With r2SCAN molecular dynamics, we obtain for the recoil ejection of Hf from the surface of hydroxylated monoclinic HfO2(-111) with 2.3 singly coordinated and 2.3 bridging OH groups per nm² (Hf recoil perpendicular to and away from the surface, site 2.28 Å below the outermost atom, 6 Hf–O surface bonds, cell area 1.31 nm², 0 K) (remark: not checked against measurements) an outward translational energy of desorbed HfO2(OH) (estimated, 22.49 eV recoil) of 0.68 eV and an outward translational energy of desorbed HfO(OH)2 (estimated, 34.74 eV recoil) of 14.41 eV.